Simulation summary

- BaCaZr2O6 (Pmm2): rigid-ion Morse (force field) softest optical mode frequency at q = 0 (negative if unstable) 87.82 cm⁻¹
- GePbCSn (P-4m2): PET-OMat-S (machine-learned potential) softest optical mode frequency at q = 0 (negative if unstable) 39.88 cm⁻¹
- PbBrI (P3m1, #156), +1.6% (0001) biaxial strain, out-of-plane dimension fixed: rev-vdW-DF2 softest optical mode frequency at q = 0 (negative if unstable) 57.21 cm⁻¹
- Sn$_{3}$S$_{2}$Se (Immm, #71): PET-OMat-S (machine-learned potential) softest optical mode frequency at q = 0 (negative if unstable) -64.78 cm⁻¹
- YLuO3 (P3m1), +2.4% uniaxial strain along [0001]: DFT-PBEsol softest optical mode frequency at q = 0 (negative if unstable) 118.4 cm⁻¹, one-third of the trace of the high-frequency dielectric tensor 4.420, mean long-wavelength refractive index 2.102, Δn (n$_{e}$ − n$_{o}$) -0.050
- BaTaSbO6 (F-43m): DFT-PBEsol softest optical mode frequency at q = 0 (negative if unstable) 127.3 cm⁻¹, one-third of the trace of the high-frequency dielectric tensor 4.698, mean long-wavelength refractive index 2.167, Δn (n$_{e}$ − n$_{o}$) 0.000
- NbTaCSi (Pmm2): MACE-MPA-0 (machine-learned potential) softest optical mode frequency at q = 0 (negative if unstable) 70.35 cm⁻¹
- Co4GeSi3 (R3), at 3 GPa: GFN1-xTB (tight binding) softest optical mode frequency at q = 0 (negative if unstable) 147.3 cm⁻¹
- InGa2As3 (I-4m2), +1.2% biaxial strain in the (001) plane: PBE+D3(BJ) softest optical mode frequency at q = 0 (negative if unstable) 54.48 cm⁻¹
- ordered In$_{0.25}$Ga$_{0.75}$Te$_{0.25}$Se$_{0.75}$ (P3m1, #156): PBE+D3(BJ) softest optical mode frequency at q = 0 (negative if unstable) 19.65 cm⁻¹
- TiSe$_{2}$, two-dimensional crystal: vdW-DF-cx softest optical mode frequency at q = 0 (negative if unstable) 105.0 cm⁻¹
- Cd$_{2}$Rh (P4/mmm, #123), under biaxial strain of -0.8% in the (001) plane: WC softest optical mode frequency at q = 0 (negative if unstable) 86.78 cm⁻¹
- NbTiSr$_{2}$O$_{6}$ (P4/mmm, #123): MACE-MPA-0 (machine-learned potential) softest optical mode frequency at q = 0 (negative if unstable) 72.72 cm⁻¹
- MoAsBr (R3m, #160): r²SCAN+rVV10 softest optical mode frequency at q = 0 (negative if unstable) 145.0 cm⁻¹
- ordered MoS$_{0.5}$Se$_{1.5}$, two-dimensional crystal: Stillinger-Weber (force field) softest optical mode frequency at q = 0 (negative if unstable) 124.0 cm⁻¹
- GaAs (P6$_{3}$mc, #186), at the lattice parameters of InAs: DFT-PBE softest optical mode frequency at q = 0 (negative if unstable) 61.15 cm⁻¹
- Li2PdIn (F-43m), on the lattice of Li2PdAl: vdW-DF2 softest optical mode frequency at q = 0 (negative if unstable) 161.2 cm⁻¹
- ordered Hf$_{0.5}$Zr$_{0.5}$WN (P4mm, #99): SevenNet-0 (machine-learned potential) (remark: doubtful: it relaxed to a cell whose proportions differ from the given one's by over 8%) softest optical mode frequency at q = 0 (negative if unstable) 57.65 cm⁻¹
- 1T-PtSe$_{2}$ (P$\bar{3}$m1, #164), +2% (0001) biaxial strain, out-of-plane dimension fixed: vdW-DF-cx softest optical mode frequency at q = 0 (negative if unstable) 156.5 cm⁻¹
- Al2PSb (R3m): DFT (r2SCAN) softest optical mode frequency at q = 0 (negative if unstable) 80.48 cm⁻¹
- Ti$_{2}$La$_{2}$O$_{7}$ pyrochlore, under biaxial strain of +1% in the (001) plane: MACE-MPA-0 (machine-learned potential) softest optical mode frequency at q = 0 (negative if unstable) -179.3 cm⁻¹
- SiGe (P63mc), -4.5% biaxial strain in the (11-20) plane: GFN1-xTB (tight binding) softest optical mode frequency at q = 0 (negative if unstable) 42.36 cm⁻¹
- ordered CdS$_{0.5}$Se$_{0.5}$ (Pmn2$_{1}$, #31): PET-MAD-S 1.6 (machine-learned potential) softest optical mode frequency at q = 0 (negative if unstable) 38.63 cm⁻¹
- ordered PbZr$_{0.5}$Ti$_{0.5}$O$_{3}$ (P4/mmm, #123): SevenNet-0+D3(BJ) (machine-learned potential) softest optical mode frequency at q = 0 (negative if unstable) -212.0 cm⁻¹